Simulation summary

Ta₂V₀.₂₅Cr₀.₇₅O₆ (P4₂/mnm, tetragonal), statistically disordered mixed crystal; r²SCAN+U; cell volume per atom: 11.6 Å³/atom
NbCu₂AgSe₄ (P4̄2m, tetragonal), Ti-for-Nb substitution, in the growth regime where the defect forms most readily; r²SCAN+rVV10 with HSE06 band edges; formation energy ΔE_f with the Fermi level at the center of the bandgap: 0.14 eV
manganese selenophosphate(011̄2) slab (R3̄, rhombohedral), terminated by half a plane of Se over Mn, 2 Se and P, from the bulk band edges; HSE06; valence band maximum below the vacuum level: 5.84 eV
boron nitride (P6₃/mmc, hexagonal), diffusion of N-site As via N vacancies, hexagonal, charge state +1; HSE06; migration energy barrier E_m parallel to the (0 0 1) plane: 5.33 eV; maximum E_saddle among steps that move the dopant: 3.83 eV
Hf3Te2 (I4/mmm), dilute Au solute; r²SCAN+rVV10 (remark: it replaces Te; with a chemical potential of -1.77 eV for the replaced atom); solution energy E_sol (elemental solute reference): 0.46 eV
Mo₈O₂₃(010) slab (P2/c, monoclinic), terminated by half a plane of O over 4 Mo, from the bulk band edges; r²SCAN+U; EA: 5.61 eV
CrGeSbO₆(110) slab (P4₂nm, tetragonal), terminated by 3 O over Cr₂Ge₂Sb₂O₆; r²SCAN+U; local magnetic moment of the topmost Cr atoms: 2.33 μ_B
HoNaRb₂F₆ (I4/m, tetragonal), Nd-for-Na substitution; r²SCAN with HSE06 band edges (remark: 4f levels left out); (+1/+2) charge transition level above the VBM: 7.20 eV; (+1/+2) charge transition level below the CBM: 1.69 eV; (0/+1) charge transition level above the VBM: 7.95 eV; (0/+1) charge transition level below the CBM: 0.94 eV; (−1/0) charge transition level above the VBM: 8.24 eV; (−1/0) charge transition level below the CBM: 0.65 eV
Ca₈AsP₃I₄ (R3̄m, rhombohedral), O-for-As substitution; HSE06 (remark: further charges may be stable); (0/+1) charge transition level above the VBM: 2.21 eV; (0/+1) charge transition level below the CBM: 0.06 eV
Ni₄ZnO₈ (R3̄m, rhombohedral); r2SCAN; cell volume per atom: 10.5 Å³/atom
strontium cyanate (R3c, rhombohedral), F-for-O substitution, Wyckoff position 18b at (0.17, 0.42, 0.54); r²SCAN with HSE06 band edges (remark: further charges may be stable); (−1/+1) charge transition level above the VBM: 3.06 eV; (−1/+1) charge transition level below the CBM: 2.32 eV
K7BaY2B15O30 (R32), La on Ba's site; r²SCAN with HSE06 band edges; number of unpaired electrons in the +1 charge state: 0.00; number of unpaired electrons in the 0 charge state: 1
SnMgAg₂S₄ (I4̄, tetragonal), Al-for-Sn substitution; r²SCAN with HSE06 band edges; (−1/0) charge transition level above the VBM: 0.09 eV; (−1/0) charge transition level below the CBM: 1.83 eV
PbTe₁₋ₓSₓ (x = 0.743) (Fm3̄m, cubic), statistically disordered mixed crystal; r²SCAN+rVV10; cell volume per atom: 28.3 Å³/atom
Co₅Ge₃(221) slab (Cmmm, orthorhombic), terminated by CoGe over Co₃Ge; r2SCAN; work function Φ: 4.65 eV
WYC₂ (Pnma, orthorhombic); r2SCAN; computed E_g: 0.00 eV
sapphire (aluminum(III) oxide), vacancy on the Al sublattice; PBE0 (remark: v_Al(+2) can rearrange into a lower defect; the host may rearrange around v_Al(+2); the host may rearrange around v_Al(+1); v_Al can rearrange into a lower defect); (+1/+2) charge transition level above the VBM: 1.10 eV
ZnNaP (P4/nmm, tetragonal), Fe-for-Zn substitution; r²SCAN with HSE06 band edges; ZPL position for hole capture by a center of charge -1: 1.22 eV; Franck–Condon shift for hole capture at charge -1: 0.33 eV; average phonon energy for hole capture in charge state -1: 30 meV; lower limit on the Huang–Rhys factor for hole capture by a center of charge -1: 11.1; classical nonradiative hole-trapping barrier (defect charge -1 before capture): 0.60 eV; luminescence band maximum for radiative capture of a hole by the defect with charge -1: 0.89 eV
Zr₃La₄O₁₂ (P1, triclinic), vacancy on the La sublattice, Wyckoff site 1a, x = 0.1, y = 0.27, z = 0.57; HSE06 (remark: further charges may be stable); (−1/0) charge transition level above the VBM: 1.72 eV; (−1/0) charge transition level below the CBM: 3.76 eV; (−3/−1) charge transition level above the VBM: 2.04 eV; (−3/−1) charge transition level below the CBM: 3.43 eV
gurimite (barium orthovanadate), La-for-Ba substitution, on the 6c site with fractional coordinates (0, 0, 0.21); HSE06 (remark: further charges may be stable); (0/+1) charge transition level above the VBM: 4.22 eV; (0/+1) charge transition level below the CBM: 1.16 eV
titanium trisulphide(001) slab (P2₁/m, monoclinic), terminated by 2 S over Ti; r²SCAN+rVV10; perpendicular relaxation of the outermost sulfur atoms away from the slab's central plane: 0.01 Å
PbSe (Cmcm), (131) surface, ending in PbSe over PbSe; r²SCAN+rVV10; perpendicular relaxation of the outermost selenium atoms away from the slab's central plane: 0.02 Å; perpendicular relaxation of the outermost lead atoms away from the slab's central plane: -0.14 Å
CrPS4 (C2/m), (111) surface, ending in S over S and Cr, from the bulk band edges; r²SCAN+rVV10; EA: 4.61 eV
BaGeSiS₄ (P2₁/m, monoclinic), Fe-for-Ge substitution, in the growth regime where the defect forms most readily; r²SCAN+rVV10 with HSE06 band edges; formation energy ΔE_f with the Fermi level at the center of the bandgap: 0.81 eV
Hg₃Tl₂S₄(001) slab (C2/c, monoclinic), terminated by Tl over S, from the bulk band edges; HSE06; EA: 3.14 eV
Ni₂CaSi₂(101) slab (I4/mmm, tetragonal), terminated by Ca over Ni; r2SCAN; work function Φ: 2.21 eV
Gd2BiO2 (I4/mmm), (001) surface, ending in Bi over Gd and, on the other side, ending in Gd over 2 O; r2SCAN; average surface energy: 1.28 J m⁻²; mean direction-averaged surface stress (tensile positive): 0.0 N/m
YCa₃Se₄(110) slab (Cmmm, orthorhombic), terminated by half a plane of Ca over 2 Se; r²SCAN+rVV10; tensile surface stress τ averaged over in-plane directions: 0.0 N/m
BeZn₂O₃ (Imm2, orthorhombic), N-for-O substitution, Wyckoff 4d, x = 0, y = 0.15, z = 0.21, most favourable chemical potentials for this defect; r²SCAN with HSE06 band edges; ΔE_f(q = +3) with the Fermi energy at the VBM: 1.93 eV; ΔE_f(q = +2) with the Fermi energy at the VBM: 1.55 eV; ΔE_f(q = 0) with the Fermi energy at the VBM: 2.55 eV; ΔE_f(q = -1) with the Fermi energy at the VBM: 4.61 eV
ZnMg₃Te₄ (P4̄3m, cubic), Te interstitial; r²SCAN+rVV10 with HSE06 band edges; number of unpaired electrons in the +2 charge state: 0.00; number of unpaired electrons in the +1 charge state: 1; number of unpaired electrons in the 0 charge state: 0.00; number of unpaired electrons in the -2 charge state: 0.00
Nb₂P₄O₁₅ (P2₁, monoclinic), S-for-O substitution, Wyckoff site 2a, x = 0.16, y = 0.21, z = 0.32; DD-RSH-CAM (remark: further charges may be stable); (+3/+4) charge transition level above the VBM: 2.08 eV; (+3/+4) charge transition level below the CBM: 5.82 eV; (+2/+3) charge transition level above the VBM: 3.17 eV; (+2/+3) charge transition level below the CBM: 4.73 eV; (+1/+2) charge transition level above the VBM: 4.16 eV; (+1/+2) charge transition level below the CBM: 3.74 eV
Pd₃Rb₂Se₄ (Fddd, orthorhombic), H interstitial defect; r²SCAN+rVV10 with HSE06 band edges; number of unpaired electrons in the +1 charge state: 0.00; number of unpaired electrons in the 0 charge state: 1